DFT results

crystal  space group  case  functional  net unpaired spin on all lanthanum atoms combined [electrons]  net unpaired spin on all oxygen atoms combined [electrons]
hexagonal La2O3  No. 164  lanthanum–oxygen divacancy (Vac_La–Vac_O), net charge -2, electron spin 1/2, host O site with 4 bonds to La averaging 2.39 Å, symmetry close to Cs  DD-PBE0 on HSE06 geometries  0.68  0.32